## the aqueous cleavage of the Si-O bond of Si(CH3)3-OSiH3 (a cluster model of a low-k organosilicate) by H3PO4 with H3O⁺, 3 further explicit waters, etchant at 1 mol/L, its parts already together, direct path with no adduct
ωB97M-V/SMD//B3LYP-D4 results
remark: this method missed its lab check
electronic energy of the reactant complex relative to the separated reactants: -30.5 kJ/mol
electronic energy of the transition state relative to the separated reactants (Si-O forms, Si-O breaks and 2 H transfers): 27.2 kJ/mol
electronic energy of the product complex relative to the separated reactants: -40.5 kJ/mol